At the r²SCAN on r²SCAN+rVV10 geometries level, the adsorbed product of the step O-SiMe2(NMe2)* + H → O-SiMe(NMe2)* + CH4 (earlier: SiMe2(NMe2)2 binds at O-H and loses NMe2 as HNMe2) on α-cristobalite SiO2(101) with 4.9 single silanols per nm² (coverage 0.61 per nm²) (remark: the product may have lower forms) shows an E_vac(with adsorbate) − E_vac(without adsorbate) of -0.47 eV. At the r²SCAN on r²SCAN+rVV10 geometries level, reacted SiMe3Cl (split into C3H9Si (on O) and Cl (on Hf)) on bare monoclinic HfO2(001) (coverage 0.95 per nm²) (remark: the surface is metastable, as it has a lower form; other products may be lower) shows an E_vac(with adsorbate) − E_vac(without adsorbate) of -0.25 eV.